Relaxed structures from a DFT study of the Ga vacancy at the Ga core of the Lomer edge dislocation in GaAs (F-43m)

They can include metastable forms and reference structures, such as a clean host or a free molecule. Learned potentials proposed many of the starting structures, and made any amorphous part.

The defect in the dipole's cell (As280Ga279, net moment 1 μB), relaxed in r2SCAN:
559
Lattice="19.9079 -20.1493 -2.0116 19.9108 20.1493 1.9971 0 0 16.0337" pbc="T T T"
Ga 19.948 -18.001 -0.009
As 22.042 -16.563 -0.01
As 18.077 -16.503 -0.008
Ga 24.437 -12.288 -0.009
Ga 20.445 -12.248 -0.005
Ga 16.545 -12.147 -0.005
Ga 12.628 -11.985 -0.003
As 26.508 -10.883 -0.008
As 18.531 -10.757 -0.001
As 22.459 -10.815 -0.005
As 10.612 -10.677 0.001
As 14.636 -10.683 -0.001
Ga 8.632 -6.67 -0.001
Ga 12.604 -6.686 -0.001
Ga 16.488 -6.559 -0.009
Ga 20.4 -6.504 0.008
Ga 24.392 -6.466 -0.007
Ga 28.483 -6.383 -0.009
Ga 32.577 -6.384 -0.011
As 10.627 -5.365 0.01
As 6.734 -5.213 -0.005
As 14.487 -5.206 -0.011
As 18.383 -5.081 0.036
As 22.328 -5.031 -0.004
As 26.367 -4.976 -0.008
As 34.69 -4.974 -0.013
As 30.529 -4.863 -0.011
Ga 9.408 -1.206 -0.003
Ga 11.844 -1.152 -0.045
Ga 5.556 -0.809 -0.004
Ga 1.541 -0.736 -0.001
Ga 15.62 -0.748 -0.02
Ga 19.692 -0.74 -0.007
Ga 23.731 -0.696 -0.008
Ga 37.321 -0.695 -0.015
Ga 27.805 -0.623 -0.011
Ga 33.244 -0.622 -0.013
Ga 13.042 1.896 1.89
As 19.553 -19.401 1.995
Ga 18.297 -15.093 1.997
Ga 22.258 -15.141 1.996
As 20.331 -13.668 1.998
As 24.348 -13.742 1.994
As 16.474 -13.523 1.998
Ga 18.524 -9.355 1.997
Ga 22.467 -9.373 2.002
Ga 26.502 -9.393 1.994
Ga 10.613 -9.329 2.002
Ga 14.625 -9.337 2.003
As 8.61 -8.005 2.007
As 12.625 -8.015 2.007
As 16.567 -7.923 2
As 20.478 -7.912 2.011
As 24.467 -7.926 1.996
As 28.511 -7.881 1.993
Ga 10.627 -3.995 1.992
Ga 6.847 -3.846 1.997
Ga 14.38 -3.834 1.994
Ga 18.153 -3.603 1.996
Ga 22.134 -3.591 1.995
Ga 26.229 -3.516 1.994
Ga 34.825 -3.516 1.99
Ga 30.528 -3.365 1.992
As 8.796 -2.491 1.993
As 12.444 -2.464 1.963
As 5.122 -2.202 2
As 16.095 -2.181 1.976
As 20.047 -2.14 1.997
As 24.059 -2.114 1.996
As 36.991 -2.114 1.988
As 28.222 -2.016 1.993
As 32.829 -2.016 1.991
Ga 8.185 1.919 1.995
Ga 4.054 2.103 2.002
Ga 17.171 2.104 1.994
Ga 21.186 2.151 1.996
Ga 25.112 2.212 1.995
Ga 35.931 2.21 1.99
Ga 28.787 2.676 1.994
Ga 32.256 2.675 1.991
As 10.607 3.107 1.981
As 6.24 3.47 1.999
As 14.98 3.456 1.979
As 19.09 3.585 1.994
As 23.056 3.649 1.995
As 26.764 3.932 1.995
As 34.279 3.929 1.991
As 30.522 4.273 1.993
Ga 8.596 7.724 2.005
Ga 12.628 7.714 1.997
Ga 16.695 7.847 1.994
Ga 20.689 7.904 1.996
Ga 24.59 8.008 1.998
Ga 28.506 8.167 1.996
As 10.615 9.241 2
As 14.627 9.257 1.999
As 18.673 9.331 1.996
As 22.604 9.397 1.996
As 26.5 9.471 2
Ga 24.646 13.593 1.994
Ga 16.759 13.684 1.999
Ga 20.772 13.678 1.999
As 18.823 15.126 1.998
As 22.79 15.118 1.996
Ga 19.949 -18.002 4
As 22.043 -16.564 3.999
As 18.077 -16.504 4.001
Ga 24.438 -12.292 3.998
Ga 20.44 -12.244 4
Ga 16.544 -12.148 4.001
Ga 12.626 -11.984 4.003
As 26.507 -10.883 3.994
As 18.525 -10.75 4.001
As 22.461 -10.82 3.999
As 10.612 -10.673 4.004
As 14.635 -10.685 4.002
Ga 12.597 -6.658 4.003
Ga 8.643 -6.649 4.004
Ga 16.489 -6.547 4.002
Ga 20.366 -6.465 3.999
Ga 24.384 -6.462 3.996
Ga 28.478 -6.381 3.995
Ga 32.575 -6.383 3.994
As 10.627 -5.325 4.003
As 6.733 -5.206 4.004
As 14.496 -5.197 4.003
As 18.344 -5.02 4
As 22.318 -5.022 3.998
As 26.361 -4.974 3.998
As 34.689 -4.974 3.993
As 30.526 -4.863 3.995
Ga 9.399 -1.222 4.004
Ga 11.835 -1.209 4.004
Ga 5.554 -0.811 4.006
Ga 15.655 -0.805 4.002
Ga 1.539 -0.737 4.007
Ga 19.684 -0.729 4
Ga 23.728 -0.694 4
Ga 37.32 -0.696 3.993
Ga 27.804 -0.623 3.997
Ga 33.243 -0.623 3.996
As 7.751 0.542 4.005
As 13.473 0.56 4.003
As 3.677 0.701 4.007
As 17.543 0.7 4
As 21.582 0.75 4.001
As 25.612 0.83 3.998
As 35.434 0.828 3.994
As 29.277 1.339 3.998
As 31.766 1.338 3.995
Ga 10.618 4.622 4.003
Ga 6.407 4.91 4.005
Ga 14.809 4.89 4.002
Ga 18.874 5.006 4.002
Ga 22.836 5.061 4
Ga 26.673 5.303 3.999
Ga 34.37 5.299 3.996
Ga 30.521 5.571 3.997
As 8.584 6.21 4.004
As 12.643 6.207 4.003
As 16.778 6.393 4.003
As 20.8 6.482 4.001
As 24.659 6.631 4.001
As 28.512 6.834 3.999
As 32.532 6.832 3.997
Ga 10.619 10.747 4.004
Ga 14.638 10.748 4.004
Ga 18.676 10.778 4.001
Ga 22.609 10.794 4
Ga 26.515 10.824 4.001
As 16.673 12.22 4.002
As 20.665 12.249 4.001
As 24.565 12.224 3.999
As 12.634 12.266 4.004
Ga 22.982 16.533 3.999
Ga 19.01 16.558 4.001
As 21.094 18.008 4
As 19.555 -19.402 6.004
Ga 18.296 -15.093 6.005
Ga 22.256 -15.142 6.003
As 20.33 -13.668 6.003
As 24.345 -13.742 6.004
As 16.473 -13.523 6.005
Ga 18.524 -9.355 6.004
Ga 22.465 -9.371 5.995
Ga 26.5 -9.389 5.994
Ga 30.526 -9.398 5.998
Ga 10.613 -9.329 6.005
Ga 14.625 -9.336 6.001
As 8.611 -8.004 6.002
As 12.625 -8.014 5.998
As 16.566 -7.923 6.004
As 20.476 -7.911 5.988
As 24.465 -7.924 5.997
As 28.509 -7.878 5.998
Ga 10.627 -3.995 6.015
Ga 6.847 -3.846 6.012
Ga 14.38 -3.834 6.012
Ga 18.153 -3.604 6.006
Ga 22.134 -3.592 6.002
Ga 26.229 -3.517 6.002
Ga 34.825 -3.517 5.998
Ga 30.528 -3.365 6
As 8.796 -2.491 6.014
As 12.444 -2.464 6.045
As 5.121 -2.202 6.011
As 16.095 -2.181 6.027
As 20.047 -2.14 6.003
As 24.059 -2.115 6.004
As 36.991 -2.115 5.997
As 28.221 -2.016 6.001
As 32.829 -2.017 6
Ga 8.185 1.919 6.015
Ga 4.054 2.102 6.012
Ga 17.171 2.103 6.006
Ga 21.185 2.15 6.006
Ga 25.113 2.211 6.003
Ga 35.932 2.208 5.999
Ga 28.787 2.675 6.002
Ga 32.256 2.673 5.999
As 10.608 3.108 6.027
As 6.241 3.47 6.012
As 14.98 3.456 6.026
As 19.09 3.585 6.01
As 23.056 3.648 6.005
As 26.764 3.931 6.003
As 34.279 3.927 5.999
As 30.522 4.272 6.001
Ga 8.596 7.724 6.004
Ga 12.629 7.715 6.01
Ga 16.696 7.848 6.012
Ga 20.691 7.905 6.005
Ga 24.591 8.011 6.004
Ga 28.507 8.169 6.002
As 10.615 9.241 6.008
As 14.627 9.257 6.009
As 18.674 9.332 6.007
As 22.605 9.399 6.004
As 26.502 9.475 6.003
Ga 24.648 13.598 6.002
Ga 16.758 13.684 6.005
Ga 20.772 13.679 6.002
As 18.822 15.126 6.004
As 22.788 15.119 6.002
Ga 13.042 1.897 6.115
Ga 19.948 -18.002 8.008
As 22.039 -16.564 8.008
As 18.077 -16.504 8.01
Ga 24.43 -12.282 8.002
Ga 20.443 -12.247 8.005
Ga 16.543 -12.147 8.007
Ga 12.628 -11.984 8.009
As 26.497 -10.869 7.999
As 18.529 -10.756 8.003
As 22.455 -10.811 8.002
As 10.613 -10.676 8.006
As 14.635 -10.683 8.005
Ga 8.632 -6.67 8.011
Ga 12.604 -6.686 8.007
Ga 16.488 -6.559 8.014
Ga 20.4 -6.505 7.992
Ga 24.393 -6.468 8.004
Ga 28.482 -6.382 8.003
Ga 32.577 -6.383 8.004
As 10.628 -5.364 7.998
As 6.734 -5.212 8.015
As 14.487 -5.206 8.017
As 18.383 -5.081 7.967
As 22.329 -5.032 8.002
As 26.367 -4.975 8.005
As 34.69 -4.974 8.002
As 30.529 -4.863 8.004
Ga 9.408 -1.206 8.011
Ga 5.556 -0.811 8.016
Ga 1.541 -0.737 8.016
Ga 15.622 -0.749 8.024
Ga 19.692 -0.741 8.007
Ga 23.731 -0.697 8.009
Ga 37.321 -0.696 8.001
Ga 27.805 -0.624 8.006
Ga 33.244 -0.623 8.004
As 7.749 0.547 8.028
As 3.678 0.701 8.018
As 17.547 0.7 8.015
As 21.581 0.748 8.012
As 25.613 0.83 8.008
As 35.436 0.827 8.003
As 29.277 1.339 8.007
As 31.766 1.337 8.004
Ga 10.591 4.659 8.01
Ga 6.401 4.91 8.017
Ga 14.798 4.888 8.037
Ga 18.87 5.008 8.016
Ga 22.835 5.062 8.008
Ga 26.673 5.303 8.006
Ga 34.369 5.299 8.003
Ga 30.521 5.571 8.005
As 8.565 6.233 8.011
As 12.637 6.214 8.02
As 16.773 6.395 8.025
As 20.798 6.482 8.011
As 24.658 6.631 8.007
As 28.512 6.834 8.004
As 32.531 6.832 8.003
Ga 14.638 10.753 8.01
Ga 18.683 10.792 8.004
Ga 22.611 10.797 8.007
Ga 26.517 10.825 8.003
As 16.673 12.224 8.009
As 24.567 12.227 8.006
As 12.633 12.271 8.01
As 20.671 12.256 8.006
Ga 22.981 16.532 8.008
Ga 19.01 16.558 8.009
As 21.094 18.007 8.009
Ga 11.843 -1.153 8.053
As 13.456 0.622 8.291
As 16.2 -2.326 9.902
As 19.568 -19.404 10.012
Ga 18.294 -15.091 10.013
Ga 22.25 -15.138 10.011
As 20.326 -13.664 10.012
As 24.332 -13.729 10.009
As 16.472 -13.52 10.013
Ga 18.539 -9.37 10.008
Ga 22.47 -9.373 10.009
Ga 26.503 -9.389 10.009
Ga 30.524 -9.396 10.009
Ga 10.611 -9.343 10.013
Ga 14.629 -9.347 10.013
As 8.604 -8.024 10.008
As 12.625 -8.031 10.008
As 16.581 -7.945 10.006
As 20.483 -7.915 10.006
As 24.469 -7.926 10.009
As 28.51 -7.877 10.009
Ga 10.597 -4.08 10.024
Ga 6.842 -3.861 10.028
Ga 18.257 -3.724 9.978
Ga 22.16 -3.608 10.01
Ga 26.239 -3.521 10.011
Ga 34.828 -3.517 10.008
Ga 30.532 -3.366 10.009
As 8.817 -2.523 9.998
As 5.133 -2.203 10.023
As 20.071 -2.162 10.003
As 24.072 -2.119 10.011
As 36.995 -2.115 10.006
As 28.227 -2.016 10.01
As 32.832 -2.017 10.009
Ga 8.185 1.94 10.031
Ga 4.052 2.105 10.022
Ga 17.137 2.122 9.992
Ga 21.18 2.152 10.012
Ga 25.111 2.212 10.011
Ga 35.932 2.209 10.007
Ga 28.786 2.675 10.011
Ga 32.256 2.675 10.007
As 10.519 3.185 10.041
As 6.23 3.47 10.027
As 19.079 3.583 10.024
As 23.053 3.649 10.013
As 26.763 3.931 10.011
As 34.279 3.928 10.007
As 30.521 4.273 10.009
Ga 12.626 7.724 10.024
Ga 8.584 7.751 10.006
Ga 16.71 7.883 10.006
Ga 20.694 7.91 10.011
Ga 24.593 8.01 10.009
Ga 28.507 8.168 10.007
As 10.613 9.251 10.015
As 14.626 9.267 10.015
As 18.687 9.352 10.008
As 22.609 9.401 10.01
As 26.502 9.473 10.005
Ga 24.647 13.594 10.012
Ga 16.759 13.685 10.014
Ga 20.772 13.679 10.013
As 18.823 15.127 10.014
As 22.79 15.119 10.012
Ga 14.403 -3.888 10.059
As 12.416 -2.541 10.056
As 14.953 3.455 10.07
Ga 12.887 2.026 10.582
Ga 19.948 -18 12.016
As 22.039 -16.563 12.013
As 18.077 -16.502 12.017
Ga 24.431 -12.283 12.017
Ga 20.443 -12.246 12.018
Ga 16.546 -12.148 12.018
Ga 12.627 -11.985 12.02
As 26.498 -10.869 12.018
As 18.53 -10.754 12.018
As 22.456 -10.811 12.017
As 10.612 -10.677 12.021
As 14.637 -10.685 12.019
Ga 8.617 -6.705 12.022
Ga 12.597 -6.71 12.02
Ga 16.529 -6.601 12.019
Ga 20.406 -6.508 12.017
Ga 24.399 -6.471 12.016
Ga 28.485 -6.383 12.015
Ga 32.577 -6.383 12.014
As 10.61 -5.404 12.021
As 14.52 -5.276 12.02
As 6.731 -5.23 12.022
As 18.39 -5.081 12.018
As 22.335 -5.035 12.016
As 26.371 -4.977 12.017
As 34.69 -4.974 12.012
As 30.53 -4.863 12.014
Ga 9.464 -1.347 12.021
Ga 16.311 -1.254 12.019
As 12.036 -1.111 12.022
Ga 5.607 -0.814 12.023
Ga 19.745 -0.769 12.017
Ga 1.56 -0.738 12.024
Ga 23.745 -0.704 12.017
Ga 37.329 -0.696 12.01
Ga 27.809 -0.625 12.014
Ga 33.247 -0.622 12.013
As 7.858 0.505 12.022
As 3.713 0.693 12.024
As 17.571 0.735 12.017
As 21.6 0.753 12.018
As 25.617 0.832 12.016
As 35.441 0.828 12.011
As 29.279 1.339 12.016
As 31.768 1.338 12.012
Ga 10.521 4.719 12.02
Ga 6.384 4.926 12.021
Ga 14.878 4.962 12.02
Ga 18.879 5.023 12.018
Ga 22.841 5.065 12.016
Ga 26.675 5.304 12.015
Ga 34.369 5.301 12.011
Ga 30.522 5.572 12.013
As 12.642 6.216 12.02
As 8.53 6.278 12.021
As 16.818 6.458 12.019
As 20.809 6.489 12.016
As 24.663 6.634 12.015
As 28.513 6.836 12.013
As 32.532 6.834 12.011
Ga 14.639 10.755 12.02
Ga 18.681 10.791 12.018
Ga 22.608 10.793 12.016
Ga 26.509 10.812 12.011
As 16.674 12.226 12.019
As 24.564 12.22 12.014
As 12.634 12.271 12.02
As 20.67 12.255 12.017
Ga 22.987 16.53 12.018
Ga 19.014 16.558 12.019
As 21.101 18.007 12.018
Ga 12.887 2.025 13.45
As 19.554 -19.401 14.02
Ga 18.296 -15.092 14.022
Ga 22.256 -15.141 14.019
As 20.33 -13.666 14.022
As 24.344 -13.739 14.018
As 16.474 -13.521 14.023
Ga 18.539 -9.37 14.028
Ga 22.47 -9.374 14.025
Ga 26.503 -9.39 14.024
Ga 30.527 -9.399 14.02
Ga 10.611 -9.343 14.029
Ga 14.629 -9.347 14.026
As 8.604 -8.024 14.035
As 12.625 -8.031 14.032
As 16.581 -7.945 14.032
As 20.483 -7.915 14.029
As 24.47 -7.926 14.024
As 28.512 -7.879 14.021
Ga 10.596 -4.081 14.017
Ga 6.842 -3.862 14.016
Ga 14.402 -3.888 13.981
Ga 22.159 -3.607 14.022
Ga 26.239 -3.52 14.021
Ga 34.828 -3.516 14.016
Ga 30.532 -3.365 14.019
As 8.817 -2.524 14.044
As 12.415 -2.542 13.987
As 5.133 -2.203 14.023
As 20.071 -2.161 14.03
As 24.072 -2.119 14.024
As 36.995 -2.115 14.014
As 28.227 -2.016 14.019
As 32.833 -2.016 14.017
Ga 8.184 1.941 14.013
Ga 4.051 2.106 14.026
Ga 17.137 2.123 14.043
Ga 21.181 2.152 14.024
Ga 25.112 2.212 14.02
Ga 35.932 2.211 14.015
Ga 28.787 2.677 14.02
Ga 32.256 2.676 14.016
As 10.517 3.184 13.999
As 6.229 3.471 14.017
As 14.952 3.455 13.968
As 19.079 3.583 14.014
As 23.053 3.649 14.019
As 26.764 3.932 14.019
As 34.279 3.93 14.016
As 30.522 4.274 14.018
Ga 12.626 7.723 14.016
Ga 8.585 7.751 14.035
Ga 16.71 7.883 14.033
Ga 20.694 7.91 14.022
Ga 24.592 8.009 14.02
Ga 28.506 8.166 14.019
As 10.614 9.251 14.026
As 14.626 9.267 14.025
As 18.687 9.351 14.027
As 22.608 9.4 14.021
As 26.502 9.472 14.019
Ga 24.637 13.585 14.02
Ga 16.759 13.685 14.025
Ga 20.77 13.677 14.023
As 18.823 15.126 14.023
As 22.787 15.116 14.021
Ga 18.257 -3.723 14.058
As 16.199 -2.326 14.135
As 13.456 0.623 15.746
As 7.749 0.548 16.016
As 3.678 0.702 16.03
As 17.546 0.7 16.019
As 21.581 0.749 16.024
As 25.612 0.831 16.024
As 35.435 0.829 16.019
As 29.278 1.34 16.023
As 31.767 1.339 16.02
Ga 10.591 4.659 16.03
Ga 6.401 4.912 16.028
Ga 14.799 4.887 16.001
Ga 18.87 5.008 16.021
Ga 22.836 5.063 16.024
Ga 26.673 5.304 16.024
Ga 34.37 5.301 16.02
Ga 30.521 5.572 16.023
As 8.565 6.233 16.03
As 12.637 6.213 16.02
As 16.773 6.395 16.014
As 20.798 6.482 16.023
As 24.659 6.633 16.025
As 28.512 6.835 16.024
As 32.532 6.834 16.022
Ga 14.638 10.753 16.03
Ga 18.682 10.79 16.032
Ga 22.607 10.792 16.027
Ga 26.509 10.811 16.028
As 16.673 12.223 16.029
As 24.564 12.219 16.026
As 12.634 12.27 16.031
As 20.67 12.255 16.029
Ga 22.987 16.53 16.025
Ga 19.015 16.558 16.027
As 21.101 18.007 16.025
